{"formula": "bare Ru(0001)", "case": "N atom (in C2H6N; bonded to 2 C, and to 2 Ru of the surface) of the adsorbed product of the step Ti(NMe2)4 → Ti(NMe2)3* + NMe2*, coverage 0.99 per nm²", "xc": "RPBE ΔSCF on r2SCAN+rVV10 geometries", "remark": "its lab check passed, but had no case like this; the product may have lower forms", "N 1s core-level binding energy (CLBE, Fermi-level reference, aligned to one measured peak) [eV]": 398.48}
{"formula": "silanol-terminated SiO2 (α-cristobalite, (101) face) with 4.9 single ≡Si–OH sites per nm²", "case": "N atom (in C6H19N3OTa; bonded to 2 C and Ta; N-C 1.46 Å, N-Ta 1.98 Å; one of 2 alike) of the adsorbed product of the step O-Ta(NMe2)4* + H2O → O-Ta(NMe2)3(OH)* + HNMe2 (earlier: Ta(NMe2)5 binds at O-H and loses NMe2 as HNMe2), surface concentration Γ = 0.61 nm⁻²", "xc": "HSE06 ΔSCF on r2SCAN+rVV10 geometries", "remark": "its lab check passed, but had no case like this; the product may have lower forms", "nitrogen 1s ionisation energy referred to the adsorbate-free surface's vacuum level after calibration against a single measured line [eV]": 404.09}
{"formula": "amorphous Si2N2O with 1.7 NH2, 3.4 OH and 3.4 NH per nm²", "case": "surface N atom (bonded to 2 H and Si; level with the surface's top heavy atom; one of 2 alike)", "xc": "r2SCAN ΔSCF on r2SCAN+rVV10 geometries", "remark": "its lab check passed, but had no case like this; one small patch, and a learned potential made the glass; the surface is metastable, as it has a lower form", "N 1s CEBE (vs. vacuum, calibrated to one measured line) [eV]": 403.89, "EB(N 1s) − EB(substrate N 1s) [eV]": 1.70, "initial-state N 1s chemical shift referenced to the substrate signal [eV]": 0.51, "N 1s XPS shift due to final-state effects, measured from the substrate's own peak [eV]": 1.19}
{"formula": "slab of GaN with SiO2-covered polar faces", "case": "mean line of the regular N atoms inside the GaN in a stack", "xc": "r2SCAN ΔSCF on HSE06 geometries", "remark": "one small model of the interface", "N 1s core-level binding energy with respect to the valence band maximum of GaN, calibrated against one experimental line [eV]": 395.77}
{"formula": "uncovered (111) face of copper", "case": "N atom (bonded to H and 2 C, and to Cu of the surface) of intact adsorbed HNMe2, surface concentration Γ = 1.14 nm⁻²", "xc": "r2SCAN ΔSCF on r2SCAN+rVV10 geometries", "remark": "its lab check passed, but had no case like this", "N 1s core-level binding energy (CLBE, Fermi-level reference, aligned to one measured peak) [eV]": 399.85}
{"formula": "amorphous Si3N4 with NH2 and NH surface densities of 4.3 and 4.3 nm⁻², respectively", "case": "surface N atom (bonded to 3 Si; 3.6 Å below the adsorbate-free surface's top heavy atom) beside intact adsorbed Sn(NMe2)4, surface concentration Γ = 0.86 nm⁻²", "xc": "r2SCAN ΔSCF on r2SCAN+rVV10 geometries", "remark": "its lab check passed, but had no case like this; one small patch, and a learned potential made the glass; the surface is metastable, as it has a lower form; partly dissociated, with a bond stretched by over 18%; a bond of the surface opens", "nitrogen 1s ionisation energy referred to the adsorbate-free surface's vacuum level after calibration against a single measured line [eV]": 401.24, "EB(N 1s) − EB(substrate N 1s) [eV]": 0.22, "initial-state N 1s chemical shift referenced to the substrate signal [eV]": 0.48, "N 1s XPS shift due to final-state effects, measured from the substrate's own peak [eV]": -0.26}
{"formula": "uncovered (110) face of molybdenum", "case": "N atom (in C8H24N4Ta; bonded to 2 C and Ta) of the adsorbed product of the step Ta(NMe2)5 → Ta(NMe2)4* + NMe2*, surface concentration Γ = 0.89 nm⁻²", "xc": "PBEsol ΔSCF on r2SCAN+rVV10 geometries", "remark": "its lab check passed, but had no case like this; the product may have lower forms; the hole is probably overscreened in this small cell; a charge-transfer final state, so the main line may lie higher", "N 1s core-level binding energy (CLBE, Fermi-level reference, aligned to one measured peak) [eV]": 398.74}
{"formula": "2×1-reconstructed Si(100) slab with both atoms of every dimer singly F-terminated", "case": "N atom (bonded to H and 2 C, and to Si of the surface) of intact adsorbed HNMe2, surface concentration Γ = 0.85 nm⁻²", "xc": "HSE06 ΔSCF on r2SCAN+rVV10 geometries", "nitrogen 1s ionisation energy referred to the adsorbate-free surface's vacuum level after calibration against a single measured line [eV]": 406.51}